Computed values

compound	symmetry	functional	theoretical smallest direct band-gap energy Eg,dir [eV]
Zn2Lu2Cs3Cl13	C2	HSE06	5.69